Simulation summary

formula	symmetry	functional	result
tetragonal MgZrIr2	P4/mmm	r²SCAN	nearest neighbours (Mg–Ir) 2.77 Å; nearest neighbours (Zr–Ir) 2.77 Å
orthorhombic Ce4O4S3	Pbam	r²SCAN	nearest neighbours (Ce–O) 2.19 Å; nearest neighbours (Ce–S) 2.84 Å
monoclinic PdSiSb	P21/c	r²SCAN	nearest neighbours (Pd–Si) 2.43 Å; nearest neighbours (Si–Sb) 2.62 Å
tetragonal WPt2Cu	P4/mmm	r²SCAN	nearest neighbours (Pt–Cu) 2.67 Å; nearest neighbours (W–Pt) 2.74 Å
tetragonal LaMgPdGe2	I-4m2	r²SCAN	nearest neighbours (Ge–Ge) 2.49 Å; nearest neighbours (Mg–Ge) 2.63 Å; nearest neighbours (Pd–Ge) 2.63 Å; nearest neighbours (La–Ge) 3.26 Å
tetragonal Al8Ge	I4/mmm	r²SCAN	nearest neighbours (Al–Al) 2.80 Å; nearest neighbours (Al–Ge) 2.84 Å
triclinic C14H11ClF3N	P-1	r2SCAN+rVV10	nearest neighbours (H–N) 1.03 Å; nearest neighbours (C–H) 1.08 Å; nearest neighbours (C–C) 1.35 Å; nearest neighbours (C–F) 1.35 Å; nearest neighbours (H–Cl) 2.32 Å
monoclinic RbBiZnO3	P21/m	r²SCAN	nearest neighbours (Zn–O) 1.97 Å; nearest neighbours (Bi–O) 2.09 Å; nearest neighbours (Rb–O) 2.87 Å